{"compound": "RuAl(110)/w-AlN(0001)/RuAl(110) heterostructure under short-circuit boundary conditions", "system": "8 cation planes thick, CsCl-type RuAl strained to fit the film, abrupt single-domain model, polarized from bottom to top, with one N vacancy in the outermost layer at the top interface, one per 83 Å², neutral cell", "method": "r2SCAN+rVV10", "remark": "not checked against measurements; the electrode is strained by up to 6.2%; an electrode reconstructed", "relaxed vacancy–Ru nearest-neighbor distance [angstrom]": 2.41, "relaxed vacancy–Al nearest-neighbor distance [angstrom]": 1.98}